An O atom (bonded to 2 In and 2 Zn; 3.09 Å from the defect) at an O vacancy holding one H (charge -1; as H on metal; the missing O was bonded to 5 Zn; nearest metals Zn at 1.8 Å, Zn at 1.9 Å, Zn at 2.1 Å, Zn at 2.2 Å and Zn at 2.3 Å) in amorphous oxide of In and Zn in the atomic ratio 1:2 was studied in HSE06 on r2SCAN geometries (remark: such values missed their lab check; a learned potential made the glass; it may ionize in a larger cell; metals trap two of the electrons, and in HSE06 such forms are almost never as stable as charge +1), where its ¹⁷O C_Q equals -2.17 MHz.
Within LAK on r2SCAN geometries, an O atom (bonded to 2 In and 1 Ga; 3.03 Å from the defect) at interstitial H (charge +1; as a hydroxyl; nearest metals Ga at 2.4 Å, In at 2.6 Å, Ga at 2.8 Å, Ga at 2.9 Å and In at 3.0 Å) in amorphous oxide of In and Ga in the atomic ratio 2:1 (remark: such values missed their lab check; a learned potential made the glass) is found to have a ¹⁷O C_Q of 4.91 MHz.
Within LAK on r2SCAN geometries, an O atom (bonded to 2 In and 2 Zn; 2.78 Å from the defect) at an O vacancy with one H 2.3 Å away (charge -1; as H on metal; the missing O was bonded to 1 In and 2 Ga; the metals nearest to the vacant site are Ga at 1.5 Å, Zn at 1.6 Å, Zn at 2.3 Å, Ga at 2.5 Å and Ga at 3.0 Å) in amorphous InGaZnO4 (remark: such values missed their lab check; a learned potential made the glass; metals trap two of the electrons, and in HSE06 such forms are almost never as stable as charge +1) is found to have a ¹⁷O C_Q of 2.07 MHz.
Within r2SCAN meta-GGA, an O atom (bonded to 1 Ga and 2 Zn; 3.38 Å from the defect) at an O vacancy (charge +2; the missing O was bonded to 2 Ga and 2 Zn; nearest metals Ga at 2.2 Å, Zn at 2.4 Å, Zn at 2.5 Å, Ga at 2.6 Å and Ga at 3.2 Å) in amorphous oxide of Ga and Zn in the atomic ratio 1:1 (remark: such values missed their lab check; a learned potential made the glass) is found to have a ¹⁷O C_Q of 4.03 MHz and a η (EFG) of 0.10.
Within LAK on r2SCAN geometries, an O atom (bonded to 2 In and 1 Ga at 1.85 to 2.09 Å) in amorphous oxide of In and Ga in the atomic ratio 3:1 (pristine, quenched model 7) (remark: such values missed their lab check; a learned potential made the glass) is found to have a ¹⁷O C_Q of -3.53 MHz.
An O atom (bonded to 2 Ga and 1 Zn; 2.78 Å from the defect) at interstitial H (charge -1; as a hydroxyl; nearest metals Ga at 2.5 Å, Zn at 2.6 Å, Ga at 2.7 Å, Zn at 2.7 Å and Zn at 2.9 Å) in amorphous oxide of Ga and Zn in the atomic ratio 2:1 was studied in r2SCAN meta-GGA (remark: such values missed their lab check; a learned potential made the glass; metals trap two of the electrons; includes a lasting rearrangement of the glass), where its ¹⁷O C_Q equals 5.87 MHz and its η (EFG) equals 0.71.
An O atom (bonded to 3 Ga at 1.83 to 2.00 Å) in amorphous Ga-Zn oxide (Ga:Zn = 5:1) (defect-free, quenched sample 4) was studied in r2SCAN with semicore states (remark: such values missed their lab check; a learned potential made the glass; the sign means little, as η is near 1), where its ¹⁷O C_Q equals 4.34 MHz.
Within LAK on r2SCAN geometries, an O atom (bonded to 2 In and 1 Zn; to 3 In and 1 Zn without the defect; 3.37 Å from the defect) at interstitial H (charge +1; as a hydroxyl; nearest metals In at 2.6 Å, In at 2.6 Å, Zn at 2.7 Å, Zn at 2.7 Å and In at 3.0 Å) in amorphous In-Ga-Zn-O (In:Ga:Zn = 5:1:6) (remark: such values missed their lab check; a learned potential made the glass) is found to have a ¹⁷O C_Q of 1.13 MHz.
An O atom (neighbours Ga at 1.90 Å (which has 4 O), In at 2.08 Å (5 O), In at 2.19 Å (6 O); 2.47 Å from the defect) at interstitial H (charge -1; as H on metal; nearest metals Zn at 1.6 Å, Ga at 1.8 Å, In at 3.1 Å, In at 3.3 Å and In at 3.3 Å) in amorphous In-Ga-Zn-O (In:Ga:Zn = 3:1:1) was studied in r2SCAN meta-GGA (remark: such values missed their lab check; a learned potential made the glass; usually not the lowest form at this charge), where its ¹⁷O C_Q equals 4.94 MHz and its η (EFG) equals 0.51.
Within LAK on r2SCAN geometries, an O atom (bonded to 1 In and 2 Ga at 1.82 to 2.21 Å) (the highest in coupling of 3 such) in amorphous oxide of In and Ga in the atomic ratio 1:5 (pristine, quenched model 6) (remark: such values missed their lab check; a learned potential made the glass) is found to have a ¹⁷O C_Q of 5.72 MHz.
Within r2SCAN with semicore states, an O atom (bonded to 2 In and 1 Ga at 1.91 to 2.17 Å) in amorphous In-Ga-Zn-O (In:Ga:Zn = 3:2:1) (pristine, quenched model 5) (remark: such values missed their lab check; a learned potential made the glass) is found to have a ¹⁷O C_Q of 2.24 MHz.
Within HSE06 on r2SCAN geometries, an O atom (bonded to 4 In; 2.78 Å from the defect) at an O vacancy (charge 0; the missing O was bonded to 3 In and 1 Zn; nearest metals In at 2.0 Å, In at 2.2 Å, In at 2.5 Å, Zn at 3.3 Å and In at 3.5 Å) in amorphous oxide of In and Zn in the atomic ratio 5:1 (remark: such values missed their lab check; a learned potential made the glass; it may ionize in a larger cell) is found to have a ¹⁷O C_Q of -2.95 MHz.
An O atom (bonded to 2 In and 2 Ga; to 1 In and 2 Ga without the defect; 3.11 Å from the defect) at interstitial H (charge -1; as H on metal; nearest metals Ga at 1.8 Å, In at 1.9 Å, Ga at 2.8 Å, Ga at 3.0 Å and Zn at 3.2 Å) in amorphous In-Ga-Zn-O (In:Ga:Zn = 1:4:1) was studied in LAK on r2SCAN geometries (remark: such values missed their lab check; a learned potential made the glass; usually not the lowest form at this charge), where its ¹⁷O C_Q equals 2.90 MHz.
An O atom (bonded to 2 In and 1 Ga; 3.92 Å from the defect) at interstitial H (charge +1; as a hydroxyl; nearest metals Ga at 2.3 Å, Ga at 2.4 Å, In at 2.5 Å, Ga at 3.0 Å and In at 3.0 Å) in amorphous oxide of In and Ga in the atomic ratio 1:2 was studied in LAK on r2SCAN geometries (remark: such values missed their lab check; a learned potential made the glass; the sign means little, as η is near 1), where its ¹⁷O C_Q equals 3.72 MHz.
Within HSE06 on r2SCAN geometries, an O atom (bonded to 2 Ga and 2 Zn; 3.68 Å from the defect) at interstitial H (charge +1; as a hydroxyl; nearest metals Zn at 2.3 Å, Zn at 2.4 Å, Ga at 2.5 Å, Zn at 2.6 Å and Ga at 2.7 Å) in amorphous In-Ga-Zn-O (In:Ga:Zn = 1:3:6) (remark: such values missed their lab check; a learned potential made the glass) is found to have a ¹⁷O C_Q of -3.86 MHz.
Within HSE06 on r2SCAN geometries, an O atom (bonded to 1 In and 3 Zn; 3.36 Å from the defect) at interstitial H (charge +1; as a hydroxyl; nearest metals Zn at 2.3 Å, Zn at 2.5 Å, Zn at 2.5 Å, Zn at 2.5 Å and In at 2.6 Å) in amorphous oxide of In and Zn in the atomic ratio 1:3 (remark: such values missed their lab check; a learned potential made the glass) is found to have a ¹⁷O C_Q of 3.71 MHz.
An O atom (bonded to 4 Zn; 2.55 Å from the defect) at an O vacancy with one H 2.2 Å away (charge -1; as H on metal; the missing O was bonded to 2 In and 1 Zn; the metals nearest to the vacant site are Zn at 1.7 Å, In at 1.7 Å, In at 1.9 Å, Zn at 3.1 Å and Zn at 3.5 Å) in amorphous oxide of In and Zn in the atomic ratio 1:1 was studied in HSE06 on r2SCAN geometries (remark: such values missed their lab check; a learned potential made the glass; it may ionize in a larger cell; metals trap two of the electrons, and in HSE06 such forms are almost never as stable as charge +1), where its ¹⁷O C_Q equals -1.18 MHz.
Within r2SCAN meta-GGA, an O atom (bonded to 2 In and 1 Ga; 2.63 Å from the defect) at an O vacancy holding two H (charge 0; as two H on metals; the missing O was bonded to 3 In and 1 Zn; nearest metals In at 2.2 Å, Zn at 2.2 Å, In at 2.3 Å, In at 2.5 Å and Ga at 3.2 Å) in amorphous In-Ga-Zn-O (In:Ga:Zn = 4:1:1) (remark: such values missed their lab check; a learned potential made the glass) is found to have a ¹⁷O C_Q of 3.03 MHz and a η (EFG) of 0.46.
Within LAK on r2SCAN geometries, an O atom (bonded to 4 In at 2.09 to 2.35 Å) in amorphous In2O3 (defect-free, quenched sample 6) (remark: such values missed their lab check; a learned potential made the glass) is found to have a ¹⁷O C_Q of -1.68 MHz.
Within HSE06 on r2SCAN geometries, an O atom (bonded to 1 Ga and 3 Zn; to 1 Ga and 2 Zn without the defect; 3.41 Å from the defect) at interstitial H (charge -1; as H on metal; nearest metals Zn at 1.6 Å, Zn at 1.6 Å, Ga at 3.0 Å, Zn at 3.5 Å and Zn at 3.6 Å) in amorphous oxide of Ga and Zn in the atomic ratio 1:2 (remark: such values missed their lab check; a learned potential made the glass; usually not the lowest form at this charge; includes a lasting rearrangement of the glass) is found to have a ¹⁷O C_Q of 5.56 MHz.
An O atom (bonded to 2 In and 2 Zn; 3.79 Å from the defect) at interstitial H (charge -1; as a hydroxyl; nearest metals In at 2.6 Å, Zn at 2.6 Å, Zn at 2.6 Å, In at 2.7 Å and In at 2.8 Å) in amorphous In-Ga-Zn-O (In:Ga:Zn = 2:1:2) was studied in HSE06 on r2SCAN geometries (remark: such values missed their lab check; a learned potential made the glass; it may ionize in a larger cell; metals trap two of the electrons, and in HSE06 such forms are almost never as stable as charge +1), where its ¹⁷O C_Q equals 1.91 MHz.
An O atom (bonded to 1 Ga and 3 Zn; 3.02 Å from the defect) at interstitial H (charge -1; as a hydroxyl; nearest metals Zn at 2.3 Å, Zn at 2.4 Å, Ga at 2.5 Å, Ga at 2.6 Å and Zn at 2.7 Å) in amorphous In-Ga-Zn-O (In:Ga:Zn = 2:3:1) was studied in HSE06 on r2SCAN geometries (remark: such values missed their lab check; a learned potential made the glass; metals trap two of the electrons, and in HSE06 such forms are almost never as stable as charge +1), where its ¹⁷O C_Q equals -2.25 MHz.
An O atom (bonded to 4 Zn; 2.71 Å from the defect) at interstitial H (charge +1; as a hydroxyl; nearest metals Zn at 2.4 Å, Zn at 2.5 Å, Zn at 2.5 Å, In at 2.8 Å and Zn at 2.9 Å) in amorphous oxide of In and Zn in the atomic ratio 2:1 was studied in LAK on r2SCAN geometries (remark: such values missed their lab check; a learned potential made the glass), where its ¹⁷O C_Q equals 1.61 MHz.